Calculated properties

r2SCAN+U run on CaVP2O8 (space group C2/m) finished: quadrupole coupling size (V) = 6.66 MHz, highest NQR line (V) = 1.31 MHz, field gradient Vzz (P) = -3.19 ×10²¹ V/m², field gradient's asymmetry (P) = 0.71
DFT-HSE06 run on C22H24O6S2 (space group P-1) finished: calculated band gap = 4.4 eV